Zn-doped Σ3 (112)[1-10] symmetric tilt grain boundary in bcc W, one solute per 0.74 nm² of GB, occupying the W site that is most compressed by DFT (r2SCAN) (remark: this method missed its lab check) -> segregation energy from a substitutional site in bulk W (negative if bound) 0.09 eV
Re at the coincidence interface of W(001) with TiN(001), substituting on the most open W site, one solute atom per 0.80 nm², matched at 8:9 surface cells, rotated by 45°, TiN strained by -0.2% and -0.2% by DFT (r2SCAN) (remark: not checked against measurements; an idealized interface, with no sites tried inside the TiN) -> segregation energy from a substitutional site in bulk W (negative if bound) -0.27 eV